DFT results

| Compound | Symmetry | System | Theory | Remark | Result |
|---|---|---|---|---|---|
| Fe3CoNi2 | Pmmm | - | DFT (PBE) | - | formation energy 0.0 eV per atom |
| CrCo2Si | Fm-3m | (110) surface, 5.9 Å film | DFT (PBEsol) | - | mean distance to the nearest neighbour 2.342 Å; distance between the film's outermost nuclei 4.149 Å; shortest distance between two atoms 2.269 Å |
| orthorhombic MoSi6W2 | No. 21 | - | DFT (PBE) | - | formation energy -0.3 eV per atom |
| ε-FeSi | P213 | (001) surface, 4.5 Å film | DFT (PBE) | doubtful | surface energy 2.0 J/m² |